Fe2Co3Ni3 (No. 115) | PBE | density of states N(E) averaged over approximately EF ± 0.2 eV: 0.773 states/eV per atom | near-EF spin polarization: -60.86 % | largest single-site spin moment (m_max): 2.818 μ_B
ScGa3C (Pm-3m) | PBEsol (remark: doubtful) | density of states N(E) averaged over approximately EF ± 0.2 eV: 0.610 states/eV per atom
PtGe2 (Pnnm), +1.5% shear strain between [010] and [100] | LAK | density of states N(E) averaged over approximately EF ± 0.2 eV: 0.342 states/eV per atom
TaN (Fm-3m), on the lattice of VN | PBE | density of states N(E) averaged over approximately EF ± 0.2 eV: 0.310 states/eV per atom | average Fermi velocity: 12.02 10⁵ m/s
ZrMn2 (Fd-3m), on the lattice of ZrV2 | PBEsol | density of states N(E) averaged over approximately EF ± 0.2 eV: 1.191 states/eV per atom | near-EF spin polarization: 50.11 % | largest single-site spin moment (m_max): 1.228 μ_B
YCoGa5 (No. 123) | r2SCAN | density of states N(E) averaged over approximately EF ± 0.2 eV: 0.265 states/eV per atom
hexagonal close-packed Ru | revPBE | density of states N(E) averaged over approximately EF ± 0.2 eV: 0.815 states/eV per atom | average Fermi velocity: 6.685 10⁵ m/s
RuNiCo2 (No. 123), under 6 GPa | PBE | density of states N(E) averaged over approximately EF ± 0.2 eV: 1.583 states/eV per atom | near-EF spin polarization: -8.42 % | largest single-site spin moment (m_max): 1.735 μ_B